Relaxed structures from a DFT study of an adlayer of Me-amd on Al-terminated NiAl(100)

They can include metastable forms and reference structures, such as a clean host or a free molecule. Learned potentials proposed many of the starting structures, and made any amorphous part.

A slab (Al48C16H36N8Ni36), relaxed in rev-vdW-DF2 with the first 48 atoms held:
144
Lattice="10.3862 0 0 -3.9947 9.5872 0 0 0 27.5" pbc="T T F"
Al 1.997 0.4 6
Al 5.992 1.198 6
Al -0.399 1.997 6
Al 3.595 2.796 6
Al 7.59 3.595 6
Al 1.198 4.394 6
Al 5.193 5.193 6
Al -1.198 5.992 6
Al 2.796 6.791 6
Al 6.791 7.59 6
Al 0.399 8.389 6
Al 4.394 9.188 6
Ni 0 0 7.44
Ni 3.995 0.799 7.44
Ni 7.989 1.598 7.44
Ni 1.598 2.397 7.44
Ni 5.593 3.196 7.44
Ni -0.799 3.995 7.44
Ni 3.196 4.794 7.44
Ni 7.19 5.593 7.44
Ni 0.799 6.392 7.44
Ni 4.794 7.19 7.44
Ni -1.598 7.989 7.44
Ni 2.397 8.788 7.44
Al 1.997 0.4 8.881
Al 5.992 1.198 8.881
Al -0.399 1.997 8.881
Al 3.595 2.796 8.881
Al 7.59 3.595 8.881
Al 1.198 4.394 8.881
Al 5.193 5.193 8.881
Al -1.198 5.992 8.881
Al 2.796 6.791 8.881
Al 6.791 7.59 8.881
Al 0.399 8.389 8.881
Al 4.394 9.188 8.881
Ni 0 0 10.321
Ni 3.995 0.799 10.321
Ni 7.989 1.598 10.321
Ni 1.598 2.397 10.321
Ni 5.593 3.196 10.321
Ni -0.799 3.995 10.321
Ni 3.196 4.794 10.321
Ni 7.19 5.593 10.321
Ni 0.799 6.392 10.321
Ni 4.794 7.19 10.321
Ni -1.598 7.989 10.321
Ni 2.397 8.788 10.321
Al 2 0.402 11.734
Al 6.01 1.191 11.741
Al 7.584 3.602 11.743
Al -1.189 5.98 11.742
Al 0.381 8.396 11.737
Al 4.39 9.187 11.737
Al -0.383 1.997 11.767
Al 3.592 2.813 11.768
Al 1.201 4.398 11.751
Al 5.192 5.193 11.754
Al 2.8 6.777 11.768
Al 6.771 7.585 11.764
Ni 4.044 0.839 13.243
Ni 5.612 3.154 13.231
Ni 7.236 5.592 13.246
Ni 0.788 6.436 13.243
Ni -1.62 7.928 13.235
Ni 2.341 8.754 13.232
Ni 8.014 1.661 13.256
Ni 1.618 2.418 13.282
Ni -0.842 3.981 13.252
Ni 3.204 4.803 13.31
Ni 4.758 7.179 13.296
Ni 6.388 9.576 13.262
Al 2.017 0.386 14.42
Al 4.36 9.204 14.43
Al 1.177 4.42 14.477
Al 5.226 5.174 14.487
Al 6.014 1.188 14.579
Al 7.588 3.595 14.642
Al -1.202 5.987 14.62
Al 6.788 7.561 14.637
Al 0.37 8.397 14.569
Al -0.39 2.004 14.654
Al 3.649 2.793 14.677
Al 2.737 6.81 14.701
N 5.875 1.264 16.533
N 0.455 8.302 16.524
N -0.57 2.214 16.602
N 4.016 2.67 16.621
N 7.811 3.426 16.602
N -1.449 6.095 16.576
N 7.018 7.423 16.589
H 7.907 0.872 16.746
H -0.06 4.553 16.684
N 2.41 7.032 16.657
H 3.42 0.516 16.774
H 1.444 1.688 16.801
H 6.378 4.932 16.787
H -1.587 8.684 16.774
H 5.394 8.721 16.785
H 2.686 4.251 16.91
H 4.329 6.268 16.977
H 2.894 9.071 17.001
C -0.623 9.067 17.123
C 6.956 0.554 17.191
C 4.941 1.895 17.236
C -2.371 6.793 17.241
C 8.774 2.771 17.252
C -0.467 5.34 17.335
C 1.384 7.692 17.253
C 0.608 2.02 17.435
C 6.857 4.162 17.414
C 6.214 8.323 17.4
C 3.353 3.611 17.506
H 0.383 5.949 17.646
C 3.497 6.688 17.563
H -3.576 9.177 17.749
H 6.061 3.53 17.807
H 0.898 2.97 17.909
H 4.095 4.253 18.006
H 3.868 7.576 18.097
H 0.476 1.288 18.249
H -0.889 4.873 18.23
H -0.626 9.083 18.219
H 7.016 0.732 18.271
H 2.755 3.136 18.3
H 7.336 4.656 18.268
H 3.206 5.955 18.329
H 5.782 7.833 18.285
C 4.832 1.731 18.747
C 8.716 2.598 18.763
C -2.318 6.933 18.752
C 1.365 7.727 18.773
H 3.777 1.606 19.029
H 9.003 1.57 19.027
H -2.324 7.994 19.04
H 5.373 0.854 19.108
H 7.712 2.779 19.159
H -1.426 6.476 19.187
H 7.183 6.481 19.228
H 1.574 6.732 19.189
H 0.406 8.055 19.18
H 2.148 8.395 19.164
H 5.199 2.607 19.307
H -0.973 3.261 19.299

A slab (Al48C20H45N10Ni36), relaxed in rev-vdW-DF2 with the first 48 atoms held:
159
Lattice="10.3862 0 0 -3.9947 9.5872 0 0 0 27.5" pbc="T T F"
Al 1.997 0.4 6
Al 5.992 1.198 6
Al -0.399 1.997 6
Al 3.595 2.796 6
Al 7.59 3.595 6
Al 1.198 4.394 6
Al 5.193 5.193 6
Al -1.198 5.992 6
Al 2.796 6.791 6
Al 6.791 7.59 6
Al 0.399 8.389 6
Al 4.394 9.188 6
Ni 0 0 7.44
Ni 3.995 0.799 7.44
Ni 7.989 1.598 7.44
Ni 1.598 2.397 7.44
Ni 5.593 3.196 7.44
Ni -0.799 3.995 7.44
Ni 3.196 4.794 7.44
Ni 7.19 5.593 7.44
Ni 0.799 6.392 7.44
Ni 4.794 7.19 7.44
Ni -1.598 7.989 7.44
Ni 2.397 8.788 7.44
Al 1.997 0.4 8.881
Al 5.992 1.198 8.881
Al -0.399 1.997 8.881
Al 3.595 2.796 8.881
Al 7.59 3.595 8.881
Al 1.198 4.394 8.881
Al 5.193 5.193 8.881
Al -1.198 5.992 8.881
Al 2.796 6.791 8.881
Al 6.791 7.59 8.881
Al 0.399 8.389 8.881
Al 4.394 9.188 8.881
Ni 0 0 10.321
Ni 3.995 0.799 10.321
Ni 7.989 1.598 10.321
Ni 1.598 2.397 10.321
Ni 5.593 3.196 10.321
Ni -0.799 3.995 10.321
Ni 3.196 4.794 10.321
Ni 7.19 5.593 10.321
Ni 0.799 6.392 10.321
Ni 4.794 7.19 10.321
Ni -1.598 7.989 10.321
Ni 2.397 8.788 10.321
Al 1.999 0.412 11.713
Al -0.403 1.971 11.744
Al 1.194 4.416 11.724
Al -1.203 5.98 11.716
Al 2.795 6.824 11.744
Al 5.997 1.204 11.783
Al 3.631 2.809 11.784
Al 7.586 3.544 11.753
Al 5.199 5.192 11.75
Al 6.768 7.559 11.756
Al 0.408 8.423 11.754
Al 4.38 9.186 11.762
Ni -1.572 7.991 13.144
Ni 1.596 2.478 13.188
Ni -0.798 3.948 13.214
Ni 3.159 4.895 13.209
Ni 7.244 5.406 13.224
Ni 0.81 6.443 13.211
Ni 7.988 1.557 13.297
Ni 4.663 7.27 13.324
Ni 2.375 8.804 13.29
Ni 6.328 9.531 13.268
Ni 4.112 0.839 13.368
Ni 5.677 3.129 13.411
Al 1.999 0.424 14.36
Al 5.204 5.248 14.436
Al -1.202 5.991 14.429
Al -0.359 1.978 14.549
Al 1.196 4.433 14.539
Al 6.825 7.491 14.467
Al 3.562 2.88 14.591
Al 0.313 8.38 14.646
Al 7.706 3.509 14.741
Al 2.679 6.864 14.71
Al 4.406 9.199 14.724
Al 6.055 1.117 14.794
N -0.363 2.015 16.481
N 3.478 3.375 16.455
N 1.38 4.333 16.468
H -1.819 8.595 16.53
N 2.304 7.094 16.648
N 0.184 8.042 16.556
H 0.872 0.337 16.657
N 6.219 0.753 16.727
H 1.721 1.871 16.674
H 5.547 3.12 16.707
N 8.098 3.327 16.67
H 5.014 4.797 16.669
N 4.311 9.267 16.669
H 0.107 5.92 16.797
H 6.129 8.22 16.804
H -0.648 4.387 16.888
H 4.322 6.658 16.887
H 4.192 1.241 16.996
C 0.817 1.364 17.032
C 4.737 3.776 17.028
H 6.953 5.06 16.973
C 2.394 3.826 17.14
C 9.09 2.588 17.239
C 0.257 4.904 17.163
C 7.28 0.203 17.35
C 1.196 7.515 17.268
C -1.086 8.226 17.256
C 3.396 6.609 17.472
C 5.41 8.725 17.473
C 5.074 1.012 17.605
C 7.51 4.328 17.57
H -1.5 7.281 17.652
H 3.248 5.572 17.76
H 5.948 9.482 18.042
H 0.869 1.313 18.126
H 4.722 3.851 18.126
H 8.277 4.901 18.116
H -1.046 8.929 18.102
H 4.833 0.152 18.228
H 0.383 4.926 18.248
H 5.096 8.005 18.229
H 5.252 1.852 18.292
H 6.84 3.901 18.329
H 3.548 7.174 18.397
C 9.177 2.569 18.746
C 2.357 3.635 18.651
H 6.699 6.716 18.735
C 0.986 7.326 18.762
C 7.298 0.148 18.862
H 3.099 2.882 18.945
H 1.379 3.254 18.96
H 0.023 6.834 18.952
H -0.652 1.71 19.128
H -0.723 3.48 19.125
H 8.181 2.553 19.197
H 2.548 4.544 19.241
H 1.774 6.737 19.238
H 2.811 8.833 19.239
H 8.309 0.103 19.267
H 6.775 1.001 19.309
H 0.906 8.28 19.299
H 5.705 5.524 19.64
C 6.355 6.412 19.749
H 2.795 0.5 20.072
N -2.841 8.79 20.183
H 7.281 6.103 20.281
N 5.635 7.439 20.459
H 1.311 1.321 20.612
C 1.872 0.359 20.666
C 6.342 8.544 20.711
H 9.632 0.958 21.302
H 2.195 0.264 21.725
C 5.67 9.508 21.676
H 4.651 9.164 21.887
H 6.226 9.544 22.627

A slab (Al48C20H45N10Ni36), relaxed in rev-vdW-DF2 with the first 48 atoms held:
159
Lattice="10.3862 0 0 -3.9947 9.5872 0 0 0 27.5" pbc="T T F"
Al 1.997 0.4 6
Al 5.992 1.198 6
Al -0.399 1.997 6
Al 3.595 2.796 6
Al 7.59 3.595 6
Al 1.198 4.394 6
Al 5.193 5.193 6
Al -1.198 5.992 6
Al 2.796 6.791 6
Al 6.791 7.59 6
Al 0.399 8.389 6
Al 4.394 9.188 6
Ni 0 0 7.44
Ni 3.995 0.799 7.44
Ni 7.989 1.598 7.44
Ni 1.598 2.397 7.44
Ni 5.593 3.196 7.44
Ni -0.799 3.995 7.44
Ni 3.196 4.794 7.44
Ni 7.19 5.593 7.44
Ni 0.799 6.392 7.44
Ni 4.794 7.19 7.44
Ni -1.598 7.989 7.44
Ni 2.397 8.788 7.44
Al 1.997 0.4 8.881
Al 5.992 1.198 8.881
Al -0.399 1.997 8.881
Al 3.595 2.796 8.881
Al 7.59 3.595 8.881
Al 1.198 4.394 8.881
Al 5.193 5.193 8.881
Al -1.198 5.992 8.881
Al 2.796 6.791 8.881
Al 6.791 7.59 8.881
Al 0.399 8.389 8.881
Al 4.394 9.188 8.881
Ni 0 0 10.321
Ni 3.995 0.799 10.321
Ni 7.989 1.598 10.321
Ni 1.598 2.397 10.321
Ni 5.593 3.196 10.321
Ni -0.799 3.995 10.321
Ni 3.196 4.794 10.321
Ni 7.19 5.593 10.321
Ni 0.799 6.392 10.321
Ni 4.794 7.19 10.321
Ni -1.598 7.989 10.321
Ni 2.397 8.788 10.321
Al 1.981 0.391 11.729
Al 5.998 1.185 11.733
Al -0.396 1.972 11.711
Al 3.603 2.813 11.739
Al 7.59 3.628 11.737
Al 1.218 4.441 11.735
Al 4.399 9.146 11.748
Al 5.218 5.213 11.812
Al -1.236 6.011 11.77
Al 2.835 6.789 11.795
Al 6.774 7.546 11.8
Al 0.365 8.385 11.756
Ni -0.719 4.013 13.146
Ni 4.016 0.822 13.204
Ni 7.963 1.572 13.192
Ni 1.62 2.5 13.206
Ni 5.591 3.164 13.219
Ni 2.338 8.755 13.219
Ni 3.214 4.795 13.281
Ni 0.802 6.455 13.261
Ni -1.657 7.998 13.328
Ni 6.378 9.439 13.263
Ni 7.077 5.739 13.522
Ni 4.858 7.076 13.532
Al 1.98 0.469 14.411
Al -0.397 1.971 14.379
Al 7.66 3.62 14.425
Al -1.19 5.981 14.516
Al 4.33 9.159 14.467
Al 6.031 1.204 14.597
Al 3.572 2.758 14.595
Al 1.166 4.44 14.623
Al 0.393 8.475 14.646
Al 2.755 6.747 14.711
Al 5.145 4.997 14.775
Al 6.846 7.706 15.054
H 0.025 0.679 16.321
N 6.177 0.966 16.509
N 3.473 2.765 16.519
N 0.925 4.739 16.52
N 0.573 8.871 16.536
H 7.839 2.233 16.604
H -0.602 3.305 16.566
N 5.069 4.427 16.628
N 2.556 6.404 16.635
H 2.563 0.879 16.679
H 6.705 5.692 16.804
H -0.882 7.373 16.754
H 1.469 2.256 16.932
H 4.395 7.373 16.878
H 4.95 9.489 16.917
N 6.735 8.284 16.971
C 2.483 1.89 17.134
C 6.049 9.567 17.093
C 5.341 0.159 17.184
C -0.147 4.04 17.249
C 1.689 5.577 17.24
C 7.119 1.76 17.291
C 4.243 3.569 17.252
C 6.058 5.093 17.448
C -0.351 8.111 17.364
H -0.952 4.744 17.534
C 3.482 7.179 17.459
H 3.055 8.151 17.755
H -1.116 8.754 17.819
H 6.63 2.56 17.858
H 7.7 1.149 17.996
H 6.726 4.397 17.982
H -0.167 0.496 18.052
H 0.214 3.484 18.134
H 2.568 1.755 18.226
H 5.612 5.755 18.2
H 0.156 7.572 18.172
C 7.02 7.72 18.218
N -2.471 6.792 18.348
H 3.791 6.649 18.367
C 5.229 0.235 18.686
C 1.514 5.554 18.742
C 4.245 3.55 18.76
H 4.197 0.504 18.976
H 0.462 5.746 18.992
H 5.908 0.966 19.128
H 5.227 3.224 19.138
H 1.733 4.554 19.147
H 4.114 4.572 19.143
H 3.484 2.901 19.221
H 5.232 8.589 19.158
H 1.437 8.847 19.156
H 2.12 6.298 19.265
H 8.8 2.848 19.35
C 6.226 8.208 19.42
H -1.474 5.432 19.587
C -2.232 6.226 19.659
N 0.299 2.103 19.834
H -3.621 9.021 19.934
H 7.257 5.753 20.111
H 6.096 7.39 20.142
C 9.307 2.34 20.19
H 8.719 1.411 20.389
H -1.864 6.975 20.389
N 2.416 1.451 20.467
C 1.13 1.64 20.774
H -1.223 2.99 21.079
H 4.355 1.144 21.182
C 3.312 1.042 21.525
H -0.805 9.565 21.831
H -0.453 1.148 22.209
C 0.629 1.32 22.18
H 3.228 1.644 22.453
H 1.126 0.428 22.586
H 0.85 2.149 22.873

A slab (Al48C20H45N10Ni36), relaxed in rev-vdW-DF2 with the first 48 atoms held:
159
Lattice="10.3862 0 0 -3.9947 9.5872 0 0 0 27.5" pbc="T T F"
Al 1.997 0.4 6
Al 5.992 1.198 6
Al -0.399 1.997 6
Al 3.595 2.796 6
Al 7.59 3.595 6
Al 1.198 4.394 6
Al 5.193 5.193 6
Al -1.198 5.992 6
Al 2.796 6.791 6
Al 6.791 7.59 6
Al 0.399 8.389 6
Al 4.394 9.188 6
Ni 0 0 7.44
Ni 3.995 0.799 7.44
Ni 7.989 1.598 7.44
Ni 1.598 2.397 7.44
Ni 5.593 3.196 7.44
Ni -0.799 3.995 7.44
Ni 3.196 4.794 7.44
Ni 7.19 5.593 7.44
Ni 0.799 6.392 7.44
Ni 4.794 7.19 7.44
Ni -1.598 7.989 7.44
Ni 2.397 8.788 7.44
Al 1.997 0.4 8.881
Al 5.992 1.198 8.881
Al -0.399 1.997 8.881
Al 3.595 2.796 8.881
Al 7.59 3.595 8.881
Al 1.198 4.394 8.881
Al 5.193 5.193 8.881
Al -1.198 5.992 8.881
Al 2.796 6.791 8.881
Al 6.791 7.59 8.881
Al 0.399 8.389 8.881
Al 4.394 9.188 8.881
Ni 0 0 10.321
Ni 3.995 0.799 10.321
Ni 7.989 1.598 10.321
Ni 1.598 2.397 10.321
Ni 5.593 3.196 10.321
Ni -0.799 3.995 10.321
Ni 3.196 4.794 10.321
Ni 7.19 5.593 10.321
Ni 0.799 6.392 10.321
Ni 4.794 7.19 10.321
Ni -1.598 7.989 10.321
Ni 2.397 8.788 10.321
Al 2.031 0.451 11.745
Al 1.171 4.406 11.734
Al 5.168 5.141 11.739
Al -1.208 5.995 11.718
Al 2.796 6.793 11.741
Al 6.807 7.58 11.704
Al 4.4 9.186 11.736
Al 5.979 1.207 11.809
Al -0.399 1.996 11.754
Al 3.619 2.78 11.85
Al 7.552 3.537 11.764
Al 0.432 8.447 11.757
Ni 0.031 0.014 13.208
Ni -0.857 3.959 13.23
Ni 3.074 4.817 13.244
Ni 7.15 5.428 13.198
Ni 0.801 6.456 13.214
Ni 4.79 7.155 13.189
Ni -1.478 8.101 13.184
Ni 8.011 1.555 13.277
Ni 1.539 2.509 13.28
Ni 2.433 8.777 13.253
Ni 5.597 3.008 13.548
Ni 4.168 0.873 13.556
Al 6.895 7.521 14.349
Al 5.13 5.159 14.436
Al -1.25 6.032 14.386
Al 2.006 0.483 14.451
Al 4.523 9.09 14.536
Al 1.097 4.472 14.588
Al 2.767 6.826 14.643
Al -0.447 2.002 14.67
Al 7.607 3.553 14.686
Al 0.422 8.377 14.663
Al 3.468 2.91 14.823
Al 6.269 0.996 14.885
H 5.795 7.028 16.449
N 4.79 8.874 16.418
N 1.058 4.417 16.521
N -0.726 2.158 16.634
N 7.758 3.513 16.611
H -0.989 4.771 16.565
N 2.468 7.009 16.58
N 0.47 8.216 16.589
H -3.518 8.442 16.573
N 3.097 3.344 16.728
H 6.182 4.881 16.732
H 4.13 5.763 16.744
H -1.374 9.186 16.655
N 6.86 0.503 16.778
H 1.282 1.591 16.824
H 0.003 6.178 16.871
C 5.884 8.04 16.89
H 5.108 3.074 17.085
C -0.085 5.111 17.075
H 4.932 1.075 17.217
C 1.456 7.575 17.245
C 8.712 2.836 17.293
C 1.983 3.86 17.288
C 7.052 4.572 17.334
C -0.715 8.621 17.336
C 3.935 9.447 17.271
C 0.334 1.48 17.375
C 3.47 6.347 17.402
H 0.145 0.414 17.48
H 7.684 5.473 17.459
C 4.203 3.251 17.665
H -1.291 7.76 17.716
C 5.875 0.933 17.75
H 4.089 7.025 17.992
H 5.921 7.874 17.982
H 3.017 5.66 18.112
H 6.154 1.875 18.239
H 4.355 4.181 18.232
H -0.231 4.985 18.153
H -0.498 9.29 18.186
H 6.701 4.295 18.339
H 0.488 1.877 18.378
H 4.082 2.442 18.404
H 5.684 0.195 18.537
C 8.664 2.94 18.799
C 1.838 3.761 18.799
C 1.397 7.421 18.751
C 4.22 9.388 18.757
H 9.13 0.37 18.962
H 1.213 6.371 19.018
H 2.188 2.777 19.14
H 0.806 3.886 19.133
H 7.728 2.501 19.169
H 8.618 3.981 19.157
H -2.316 6.738 19.212
H 2.348 7.696 19.221
H 0.597 8.005 19.21
H 4.466 8.386 19.151
H -0.912 2.425 19.316
H 2.446 4.493 19.346
H 7.427 0.239 19.374
H -2.872 8.421 19.509
C -2.921 7.383 19.89
N 6.085 6.97 20.002
C 5.927 5.752 20.537
H 3.804 6.142 20.5
H 4.214 4.389 20.612
H 5.977 2.981 20.85
N 6.933 4.915 20.765
C 4.5 5.406 20.924
H -2.391 7.344 20.863
C 6.635 3.669 21.436
H 7.571 3.12 21.627
H 4.39 5.435 22.02
H 6.137 3.795 22.42

A slab (Al48C20H45N10Ni36), relaxed in rev-vdW-DF2 with the first 48 atoms held:
159
Lattice="10.3862 0 0 -3.9947 9.5872 0 0 0 27.5" pbc="T T F"
Al 1.997 0.4 6
Al 5.992 1.198 6
Al -0.399 1.997 6
Al 3.595 2.796 6
Al 7.59 3.595 6
Al 1.198 4.394 6
Al 5.193 5.193 6
Al -1.198 5.992 6
Al 2.796 6.791 6
Al 6.791 7.59 6
Al 0.399 8.389 6
Al 4.394 9.188 6
Ni 0 0 7.44
Ni 3.995 0.799 7.44
Ni 7.989 1.598 7.44
Ni 1.598 2.397 7.44
Ni 5.593 3.196 7.44
Ni -0.799 3.995 7.44
Ni 3.196 4.794 7.44
Ni 7.19 5.593 7.44
Ni 0.799 6.392 7.44
Ni 4.794 7.19 7.44
Ni -1.598 7.989 7.44
Ni 2.397 8.788 7.44
Al 1.997 0.4 8.881
Al 5.992 1.198 8.881
Al -0.399 1.997 8.881
Al 3.595 2.796 8.881
Al 7.59 3.595 8.881
Al 1.198 4.394 8.881
Al 5.193 5.193 8.881
Al -1.198 5.992 8.881
Al 2.796 6.791 8.881
Al 6.791 7.59 8.881
Al 0.399 8.389 8.881
Al 4.394 9.188 8.881
Ni 0 0 10.321
Ni 3.995 0.799 10.321
Ni 7.989 1.598 10.321
Ni 1.598 2.397 10.321
Ni 5.593 3.196 10.321
Ni -0.799 3.995 10.321
Ni 3.196 4.794 10.321
Ni 7.19 5.593 10.321
Ni 0.799 6.392 10.321
Ni 4.794 7.19 10.321
Ni -1.598 7.989 10.321
Ni 2.397 8.788 10.321
Al -0.401 1.995 11.713
Al 1.196 4.394 11.703
Al 2.796 6.79 11.708
Al 4.388 9.189 11.711
Al 2.037 0.381 11.777
Al 5.963 1.228 11.783
Al 3.634 2.765 11.779
Al 7.549 3.615 11.781
Al 5.233 5.172 11.776
Al -1.234 6.02 11.777
Al 6.825 7.561 11.777
Al 0.36 8.412 11.778
Ni -0.888 4.045 13.173
Ni 3.283 4.725 13.17
Ni 2.299 8.844 13.182
Ni -3.914 9.529 13.164
Ni 7.883 1.669 13.279
Ni 1.697 2.323 13.255
Ni 0.688 6.454 13.255
Ni 4.888 7.114 13.251
Ni 3.995 0.82 13.444
Ni 5.617 3.203 13.444
Ni 7.182 5.612 13.439
Ni -1.58 8.003 13.432
Al -0.417 2.013 14.346
Al 1.226 4.38 14.319
Al 2.767 6.805 14.327
Al 4.415 9.169 14.333
Al 1.882 0.436 14.736
Al 6.064 1.103 14.747
Al 3.622 2.827 14.743
Al 5.074 5.228 14.737
Al -1.135 5.908 14.72
Al 6.804 7.63 14.73
Al 0.415 8.417 14.747
Al 7.614 3.631 14.755
N 1.049 0.598 16.537
N -0.694 5.224 16.533
N 6.518 0.406 16.591
H 8.308 1.484 16.585
H 1.407 2.659 16.628
H 1.342 4.614 16.584
N 4.227 5.395 16.561
H 4.574 7.456 16.582
N 3.708 3.143 16.68
N 7.827 3.87 16.699
N 6.897 7.938 16.66
N 0.652 8.629 16.695
H 1.073 6.352 16.777
H -0.285 2.218 16.927
H 6.869 5.884 16.896
H 3.607 1.088 16.957
H 6.028 2.863 16.953
C 0.66 5.373 17.039
H 2.899 7.015 16.965
H -1.228 7.797 16.959
C 0.767 1.92 17.116
C 3.955 6.723 17.109
H 4.504 9.382 17.093
C 7.841 0.678 17.159
C 3.778 4.345 17.267
C -1.541 4.506 17.297
C -3.358 9.135 17.262
C 1.716 9.191 17.292
C 6.918 6.77 17.532
C 3.701 1.984 17.576
C 6.744 3.416 17.565
C -0.419 8.181 17.583
H 6.211 4.267 18.018
H 4.655 1.918 18.127
H 0.742 5.206 18.122
H -2.544 6.728 18.125
H 7.825 0.993 18.211
H 0.924 1.979 18.208
H 6.081 6.727 18.24
H 4.171 6.811 18.184
H -0.811 9.01 18.193
H 2.891 1.994 18.319
H -0.11 7.382 18.275
H 7.092 2.771 18.382
C 3.397 4.474 18.724
C -3.634 9.291 18.72
C -1.4 4.458 18.785
C 1.935 8.924 18.765
H 10.058 0.541 18.958
H 2.651 3.728 19.043
H 3 5.466 18.962
H 1.709 7.878 19.015
H 2.954 9.139 19.097
H -0.94 3.504 19.179
H -0.802 5.293 19.17
H 6.363 8.382 19.187
H 1.273 0.026 19.259
H 8 4.523 19.264
H 4.289 4.323 19.36
H 1.249 9.547 19.366
N -0.585 2.053 20.401
N 1.718 2.077 20.405
H 7.717 2.067 20.388
H 3.807 2.018 20.469
C 8.548 1.887 21.096
C 0.566 1.966 21.073
C 2.946 1.94 21.156
H 8.386 0.865 21.506
H 3.054 0.966 21.682
H 8.383 2.592 21.939
H 3.099 2.724 21.93
C 0.594 1.698 22.573
H 1.052 0.716 22.779
H -0.399 1.706 23.032
H 1.217 2.443 23.092

A slab (Al48C20H45N10Ni36), relaxed in rev-vdW-DF2 with the first 48 atoms held:
159
Lattice="10.3862 0 0 -3.9947 9.5872 0 0 0 27.5" pbc="T T F"
Al 1.997 0.4 6
Al 5.992 1.198 6
Al -0.399 1.997 6
Al 3.595 2.796 6
Al 7.59 3.595 6
Al 1.198 4.394 6
Al 5.193 5.193 6
Al -1.198 5.992 6
Al 2.796 6.791 6
Al 6.791 7.59 6
Al 0.399 8.389 6
Al 4.394 9.188 6
Ni 0 0 7.44
Ni 3.995 0.799 7.44
Ni 7.989 1.598 7.44
Ni 1.598 2.397 7.44
Ni 5.593 3.196 7.44
Ni -0.799 3.995 7.44
Ni 3.196 4.794 7.44
Ni 7.19 5.593 7.44
Ni 0.799 6.392 7.44
Ni 4.794 7.19 7.44
Ni -1.598 7.989 7.44
Ni 2.397 8.788 7.44
Al 1.997 0.4 8.881
Al 5.992 1.198 8.881
Al -0.399 1.997 8.881
Al 3.595 2.796 8.881
Al 7.59 3.595 8.881
Al 1.198 4.394 8.881
Al 5.193 5.193 8.881
Al -1.198 5.992 8.881
Al 2.796 6.791 8.881
Al 6.791 7.59 8.881
Al 0.399 8.389 8.881
Al 4.394 9.188 8.881
Ni 0 0 10.321
Ni 3.995 0.799 10.321
Ni 7.989 1.598 10.321
Ni 1.598 2.397 10.321
Ni 5.593 3.196 10.321
Ni -0.799 3.995 10.321
Ni 3.196 4.794 10.321
Ni 7.19 5.593 10.321
Ni 0.799 6.392 10.321
Ni 4.794 7.19 10.321
Ni -1.598 7.989 10.321
Ni 2.397 8.788 10.321
Al 7.589 3.581 11.72
Al 5.178 5.201 11.748
Al -1.181 5.956 11.734
Al 2.797 6.783 11.721
Al 6.809 7.612 11.707
Al 0.434 8.394 11.736
Al 4.407 9.222 11.749
Al 1.984 0.412 11.786
Al 5.998 1.213 11.75
Al -0.409 2.01 11.802
Al 3.541 2.779 11.762
Al 1.189 4.358 11.786
Ni 4.817 7.283 13.15
Ni 4.032 0.784 13.215
Ni 5.484 3.191 13.185
Ni 7.257 5.611 13.172
Ni 0.774 6.372 13.204
Ni -1.503 7.93 13.179
Ni -0.012 0.072 13.322
Ni 7.96 1.547 13.317
Ni 3.13 4.695 13.29
Ni 2.458 8.872 13.277
Ni -0.759 3.981 13.363
Ni 1.46 2.379 13.48
Al 7.52 3.632 14.378
Al 2.842 6.785 14.382
Al 6.813 7.573 14.399
Al 5.187 5.234 14.488
Al 2.081 0.259 14.605
Al 0.499 8.392 14.564
Al 5.953 1.325 14.689
Al 3.523 2.706 14.652
Al 1.201 4.509 14.736
Al -1.19 5.991 14.674
Al 4.415 9.127 14.713
Al -0.555 1.966 14.812
N -1.676 9.18 16.427
N 5.764 2.045 16.542
H 7.646 2.99 16.461
H 2.487 8.044 16.549
N 0.54 8.662 16.462
H 1.428 2.136 16.609
N 3.478 2.296 16.582
N 1.234 5.21 16.601
N -1.016 5.828 16.632
H 6.924 8.121 16.558
N 9.352 1.723 16.743
N 4.607 9.104 16.654
H 3.279 4.744 16.763
H 7.286 5.978 16.763
H 4.722 7.014 16.778
H 0.438 0.257 16.924
C 6.733 2.99 17.076
H -0.048 3.492 17.095
H 6.312 4.011 17.089
C -0.581 8.911 17.133
C -2.939 8.967 17.068
C 4.613 2.191 17.241
C 1.745 8.482 17.223
C 2.237 2.242 17.335
C 2.501 5.261 17.336
C 0.131 5.591 17.279
C 8.837 0.636 17.353
C -2.236 5.923 17.441
H 2.829 6.291 17.473
C 4.666 7.876 17.461
H 2.165 9.438 17.579
C -0.618 2.768 17.666
H 2.067 3.152 17.91
H 2.182 1.405 18.036
H 7.064 2.739 18.094
H 8.93 3.294 18.146
H 8.015 5.031 18.07
H -2.273 6.796 18.108
H 3.792 7.747 18.115
H 1.6 7.812 18.078
H 5.541 7.865 18.135
H -2.905 8.698 18.137
H 2.453 4.813 18.34
H 0.015 2.365 18.472
C -0.586 8.905 18.638
C 4.656 2.403 18.739
C 8.684 0.636 18.84
C 0.187 5.597 18.795
H 4.756 3.481 18.96
H -0.689 7.889 19.04
H 0.359 9.306 19.023
H -1.424 9.469 19.086
H 8.297 1.596 19.207
H 5.51 1.888 19.198
H 3.738 2.056 19.224
H 0.469 4.596 19.16
H 0.951 6.288 19.174
H 4.031 9.422 19.19
H 9.69 0.506 19.336
H -0.767 5.864 19.257
H 6.32 5.793 19.723
N 6.95 7.755 20.031
N 0.98 0.401 20.338
H 1.278 2.444 20.628
C 6.61 6.456 20.561
C -3.228 8.772 20.865
H 7.444 5.938 21.088
C 1.188 1.519 21.227
H 5.75 6.456 21.264
H 2.12 1.454 21.833
H 0.363 1.694 21.952
C -3.238 8.596 22.378
H 7.166 7.544 22.684
H -2.374 9.1 22.835
H 6.249 9.06 22.817
